DFT results

La3CoAg2 (Cmmm) by DFT (r2SCAN) → bulk modulus 49 GPa